formula  case  method  remark  result
initially bare Cu(110), then modified (added Cl: 1.4 per nm²)  recoil ejection of Cl from the surface, kick along the outward normal to the Cl atom, which has 2 Cl-Cu bonds to the surface and is outermost, 0.72 nm² cell at 0 K, one trajectory after a recoil of 4.014 eV  r²SCAN molecular dynamics  the fragment may still share charge with the slab where its flight was stopped  restoring force F acting on the recoiling Cl atom at 13.04 fs 1.98 eV/Å; restoring force F acting on the recoiling Cl atom at 24.44 fs 1.86 eV/Å; restoring force F acting on the recoiling Cl atom at 40.91 fs 1.30 eV/Å; restoring force F acting on the recoiling Cl atom at 57.68 fs 0.79 eV/Å; restoring force F acting on the recoiling Cl atom at 81.7 fs 0.34 eV/Å
α-cristobalite SiO2(101) with 4.9 single silanols per nm², then modified (added HCl: 1.2 per nm²)  recoil ejection of Cl from the surface, kick along the outward normal to the Cl atom, which has no covalent bonds to the surface and is outermost, 1.63 nm² cell at 0 K, one trajectory after a recoil of 6.161 eV  r²SCAN molecular dynamics  -  restoring force F acting on the recoiling Cl atom at 8.8 fs 1.17 eV/Å; restoring force F acting on the recoiling Cl atom at 19.3 fs 1.29 eV/Å; restoring force F acting on the recoiling Cl atom at 28.3 fs 1.20 eV/Å; restoring force F acting on the recoiling Cl atom at 38.8 fs 0.97 eV/Å; restoring force F acting on the recoiling Cl atom at 49.3 fs 0.80 eV/Å; restoring force F acting on the recoiling Cl atom at 61.3 fs 0.62 eV/Å